Calculated properties

formula; symmetry; system; method; remark; result
In2Al3P5; Imm2; -; DFT (r2SCAN); -; computed direct band gap 1.947 eV
Bi2 Hf1 Mg1 O6; #146; -; SCAN; -; computed direct band gap 3.636 eV
Ge5SSe2Te2; R3m; -; DFT-LDA; doubtful: the gap is so narrow that the bands may be crossed or inverted; computed direct band gap 0.060 eV
TiSnGe2O8; Imm2; on the lattice of HfSnGe2O8; hybrid DFT (HSE06); -; computed direct band gap 3.088 eV
YSc2InN4; I4/mmm; -1% uniaxial strain along [110]; hybrid DFT (HSE06); -; computed direct band gap 1.739 eV
Cd2Be4S3Se3; P3m1; -; hybrid DFT (HSE06); -; "computed direct band gap 3.118 eV; harmonic mean of the directional hole effective masses 0.612 m₀; Hill shear modulus 36.27 GPa; isotropic Young's modulus in the Voigt–Reuss–Hill (VRH) scheme 93.04 GPa; stiffness matrix element C11 113.5 GPa; stiffness matrix element C12 44.03 GPa"
Cl1 Cs1 H1 Rb1; #160; +1.6% biaxial strain in the (0001) plane, other dimensions held; hybrid DFT (HSE06); -; "computed direct band gap 4.466 eV; E(ε) − E(0) 1.413 meV per atom; average in-plane stress (tensile positive) 0.387 GPa"
Mg2C3; C2/m; +3% biaxial strain in the (100) plane; hybrid DFT (HSE06); -; "computed direct band gap 2.636 eV; E(ε) − E(0) 7.738 meV per atom; average in-plane stress (tensile positive) 3.600 GPa"